First-principles data

With r²SCAN, we obtain for an O atom (neighbours Ga at 1.82 Å (which has 4 O), Zn at 1.99 Å (4 O), In at 2.10 Å (5 O)) in amorphous InGaZnO4 of low density (5.53 g/cm³) (defect-free, quenched sample 2) (remark: not checked against measurements; a learned potential made the glass) an initial-state chemical shift of the O 1s binding energy from its mean in the defect-free film of -0.54 eV.